orthorhombic KY2F7 (space group Cmmm) by PBEsol -> wavenumber of the lowest-lying optical phonon at the Brillouin zone centre (negative if imaginary) -28.94 1/cm, mean electronic dielectric constant ε∞ 2.172, zero-frequency electronic refractive index (directional average) 1.474
Ag2ZnSnTe4 (space group I-4), +1.5% biaxial strain in the (001) plane by SOGGA -> wavenumber of the lowest-lying optical phonon at the Brillouin zone centre (negative if imaginary) 27.65 1/cm